We ran HSE06 ΔSCF on r2SCAN+rVV10 geometries on a surface Cl atom (bonded to Ga; level with the surface's top heavy atom; one of 3 alike) of (0001)-oriented GaN with three-quarters of a monolayer of chlorine atoms, referenced to the topmost gallium layer (remark: its lab check passed, but had no case like this; the slab has an unscreened polarization field) and found that its Cl 2p3/2 photoelectron peak position on a vacuum-referenced binding-energy scale calibrated with one experimental line is 204.40 eV.
When the etch step (*Si)2GeF2 + F(g) → (*Si)GeF3 + *Si• (F• breaking the Ge-Si back bond, from the Ge side; once the site has reacted with 1 F2) on (100)-(2×1) Si₀.₅Ge₀.₅ with one F on each dimer atom (site with one Ge atom initially bonded to two F (1.72, 1.77 Å) and two Si (2.39, 2.40 Å), 1.22 nm² surface cell) is calculated with RPBE//r2SCAN+rVV10 (remark: not checked against measurements; one random arrangement of the alloy; the path was followed in a higher electronic state), the energy of the product relative to the separated reactants is -2.83 eV.
When a rearranged form of bare β-Ga2O3(010), after adsorbing 0.7 HF per nm² (1.37 nm² cell) is calculated with RPBE//r2SCAN+rVV10 (remark: a rebuilt layer, which a real surface needn't reach), the ΔE_vac vs. the unmodified surface (referenced to the potential deep in the slab) is -0.27 eV.
We ran ωB97M-V//ωB97X-D3(BJ) on the gas-phase dissociative ionization e⁻ + iPrCpH → C7H9 (SMILES C[CH]C1=CC=CC1) + CH3⁺ + 2 e⁻ (parent molecule: 1-isopropylcyclopentadiene) and found that its thermochemical threshold at 0 K is 12.62 eV.
When a complex of a N-on-O substitution and a C-on-O substitution (N_O–C_O) in ordered Hf₀.₅Zr₀.₅O₂ (Pc) (polar orthorhombic phase, Hf and Zr in alternate (001) planes, charge -1, on the O site with 2 Hf at 2.12 to 2.24 Å and 2 Zr at 2.15 to 2.26 Å and the O site with 2 Zr at 2.04 to 2.16 Å and 1 Hf at 2.13 Å, atom: C with 1 N at 1.52 Å, 4 Zr at 2.21 to 2.88 Å and 2 Hf at 2.31 to 2.90 Å, part of the defect) is calculated with r2SCAN ΔSCF (remark: such values missed their lab check), the C 1s binding energy minus that of carbon substituting for oxygen in charge state -2 is 2.33 eV, the initial-state term of ΔE_B(C 1s) (reference: C on the O site, defect charge -2) is 2.46 eV and the final-state component of the C 1s CLS (vs. C_O with q = -2) is -0.13 eV.
When cation–anion codoped Pca2₁ HfO₂ (Sc on 3.12% of cation sites, H on 1.56% of anion sites) (cell and ions relaxed to zero stress, single Hf₃₁ScO₆₃H SQS cell, single-domain state, 1 along the long axis, 3 along P measured from the fluorite phase) is calculated with PBEsol (remark: not checked against measurements), the elastic stiffness constant C44 is 89 GPa, the elastic stiffness constant C55 is 91 GPa and the elastic stiffness constant C66 is 130 GPa.
We ran B2GP-PLYP-D3(BJ)//ωB97X-D3(BJ) on the gas-phase dissociation Hf(NH2)(NMe2) → Hf(NH2) + NMe2 (remark: not checked against measurements) and found that its bond dissociation energy (BDE) at 0 K is 4.07 eV.
We ran ωB97M-V//ωB97X-D3(BJ) on the gas-phase reaction Hf(N(CH3)2)4 + Si(NH2)4 → Hf(NHSi(NH2)3)(N(CH3)2)3 + HN(CH3)2 (second reactant: a molecular model of an amino group; surface modeled: silicon nitride) (remark: not checked against measurements; another of the model's groups binds in the highest saddle, which may lie too low) and found that its ΔH‡ (298 K, singlet path, vs. separated reactants) is -36.1 kJ mol⁻¹.